{"compound": "largely disordered NiTi on a-ZrO2, with 2 O/nm² at the interface", "method": "r2SCAN with HSE06 band edges", "remark": "a learned potential made the glass; doubtful", "p-type Schottky barrier [eV]": 4.088}
{"compound": "crystalline Nb3Cr on a-ZrO2", "method": "r2SCAN with HSE06 band edges", "remark": "a learned potential made the glass; doubtful", "p-type Schottky barrier [eV]": 4.075}